{"compound": "AlZr3C2 MAX phase", "system": "In atom occupying a Zr lattice site (6-fold site), 1 in every 18 substituted", "method": "r2SCAN-L", "remark": "doubtful: it includes the strain energy of another functional's geometry", "substitution energy [eV]": 5.2}
{"compound": "C14 TiZn2", "space_group": "P63/mmc", "method": "PBEsol", "calculated band gap [eV]": 0.0}